W2S5O (I4/mmm, #139) by vdW-DF-C09 (remark: doubtful: the cell and its end members may not have kept one structure) => mixing energy relative to WO3 and WS3 in the Pm-3m structure 38.79 meV per atom